crystal & space group & method & mean density of states in a window of roughly ±0.4 eV centred on E$_{F}$ [states/eV per atom] \\
\hline
Cu$_{6}$SbAsSe$_{8}$ & Amm2 & MS2 & 0.321 \\